[r2SCAN] GdCmO₃ [P3m1]: formation energy from the elements = -3.59 eV atom⁻¹
[PBE] AgS4 [C2/c]: formation energy from the elements = 0.03 eV atom⁻¹
[r2SCAN+rVV10] As₇K₃ [P1̄]: formation energy from the elements = -0.43 eV atom⁻¹
[r2SCAN] CoHf₉Re₄ [P6₃/mmc]: formation energy from the elements = -0.35 eV atom⁻¹